When an O atom (bonded to 1 Ga and 3 Zn; to 2 In, 1 Ga and 1 Zn without the defect; 3.64 Å from the defect) at an O vacancy holding one H (charge +1; as H on metal; the missing O was bonded to 1 Ga and 2 Zn; nearest metals Zn at 1.9 Å, Zn at 2.1 Å, Ga at 2.1 Å, Zn at 2.8 Å and In at 3.3 Å) in amorphous form of InGaZnO4 is calculated with DFT (r2SCAN) (remark: such values missed their lab check; a learned potential made the glass; includes a lasting rearrangement of the glass; the sign means little, as η is near 1), the ¹⁷O quadrupole coupling constant (C_Q) is -2.91 MHz and the quadrupolar asymmetry is 0.95.
We ran DFT (r2SCAN) on an O atom (bonded to 1 In and 2 Ga; 1.86 Å from the defect) at interstitial H (charge +1; as a hydroxyl; nearest metals Ga at 2.6 Å, In at 2.6 Å, Ga at 2.7 Å, In at 2.8 Å and In at 3.0 Å) in amorphous In-Ga-Zn oxide (In:Ga:Zn = 2:3:1) (remark: such values missed their lab check; a learned potential made the glass; the sign means little, as η is near 1) and found that its ¹⁷O quadrupole coupling constant (C_Q) is -4.12 MHz and its quadrupolar asymmetry is 1.
We ran r²SCAN with semicore states on an O atom (bonded to 2 In and 1 Ga at 1.79 to 2.21 Å) in amorphous In-Ga-Zn-O (In:Ga:Zn = 1:2:1) (quenched structure 3, no defects) (remark: such values missed their lab check; a learned potential made the glass) and found that its ¹⁷O quadrupole coupling constant (C_Q) is 3.96 MHz.
When an O atom (bonded to 1 In and 2 Zn at 1.87 to 2.01 Å) in indium zinc oxide (amorphous, 1 In per 3 Zn) (quenched structure 1, no defects) is calculated with r²SCAN with semicore states (remark: such values missed their lab check; a learned potential made the glass), the ¹⁷O quadrupole coupling constant (C_Q) is 5.15 MHz.
When an O atom (bonded to 2 In and 1 Ga; 2.52 Å from the defect) at an O vacancy holding one H (charge +1; as H on metal; the missing O was bonded to 2 In and 1 Ga; nearest metals Ga at 1.6 Å, In at 2.1 Å, In at 2.9 Å, In at 3.1 Å and Ga at 3.2 Å) in amorphous In-Ga-Zn-O (In:Ga:Zn = 4:2:3) is calculated with LAK on r²SCAN geometries (remark: such values missed their lab check; a learned potential made the glass), the ¹⁷O quadrupole coupling constant (C_Q) is 4.21 MHz.
We ran DFT (r2SCAN) on an O atom (bonded to 3 In and 1 Zn; 3.17 Å from the defect) at an O vacancy holding two H (charge +2; as one H on metal and a hydroxyl; the missing O was bonded to 3 In and 1 Zn; nearest metals In at 2.1 Å, In at 2.1 Å, In at 2.6 Å, Zn at 2.7 Å and In at 3.6 Å) in amorphous In-Ga-Zn oxide (In:Ga:Zn = 5:1:3) (remark: such values missed their lab check; a learned potential made the glass; includes a lasting rearrangement of the glass) and found that its ¹⁷O quadrupole coupling constant (C_Q) is 2.72 MHz and its quadrupolar asymmetry is 0.31.
When an O atom (bonded to 4 In; 2.95 Å from the defect) (the higher in coupling of 2 such) at interstitial H (charge -1; as H on metal; nearest metals In at 1.8 Å, In at 1.9 Å, In at 2.8 Å, In at 2.9 Å and In at 3.5 Å) in amorphous form of In2O3 is calculated with DFT (r2SCAN) (remark: such values missed their lab check; a learned potential made the glass; usually not the lowest form at this charge), the ¹⁷O quadrupole coupling constant (C_Q) is -1.71 MHz and the quadrupolar asymmetry is 0.70.
We ran HSE06 on r²SCAN geometries on an O atom (bonded to 3 Ga; 3.60 Å from the defect) at interstitial H (charge +1; as a hydroxyl; nearest metals Zn at 2.5 Å, In at 2.5 Å, Ga at 2.5 Å, Zn at 2.6 Å and In at 2.7 Å) in amorphous In-Ga-Zn-O (In:Ga:Zn = 1:3:2) (remark: such values missed their lab check; a learned potential made the glass) and found that its ¹⁷O quadrupole coupling constant (C_Q) is 5.13 MHz.